First-principles data

crystal, space group, theory, elastic stiffness constant C11 [GPa], elastic stiffness constant C12 [GPa], elastic stiffness constant C13 [GPa], elastic stiffness constant C33 [GPa], elastic stiffness constant C44 [GPa], elastic stiffness constant C66 [GPa]
tetragonal Ti5Ru, P4/mmm, r²SCAN, 256, 72.8, 98.6, 159, 69.8, 46.3